Calculations on polar orthorhombic (Pca21) HfO$_{2}$ with Sr on 6.25% of the cation sites and compensating vacancies on 3.12% of the O sites ((001) thin film under +2% biaxial strain, one quasirandom Hf$_{30}$Sr$_{2}$O$_{62}$ supercell) with r²SCAN (remark: not checked against measurements) yield a mean strain-clamped static permittivity, electronic plus ionic of 25.2, an ε$_{⊥}$ (static, normal to the film plane, fixed strain) of 26.3, an ε$_{∞}$ (mean) of 4.57, a static dielectric constant along the long a axis at fixed strain of 22.3, a static relative permittivity ε$_{r}$ along the b axis at constant strain of 26.8 and an ε$_{c}$ at fixed strain (static, polar axis) of 26.3.

With harmonic transition-state theory on r²SCAN+rVV10//rev-vdW-DF2, we obtain for the reaction N2H4* + Br* → NH2NH* + HBr* on Mo(110) precovered with 3.6 Br per nm² (1.12 nm² cell) (remark: the same calculation in rev-vdW-DF2 missed its lab check on clean surfaces' barriers) a lg(k$_{f}$/s⁻¹) at 200 °C, site-normalised, unit coverages of -8.2, a lg(k$_{f}$/s⁻¹) at 300 °C, site-normalised, unit coverages of -4.3, a lg(k$_{f}$/s⁻¹) at 400 °C, site-normalised, unit coverages of -1.6 and a log10 of the reverse rate coefficient in s⁻¹ per surface site at 300 °C, for unit coverages of the reacting species of 6.8.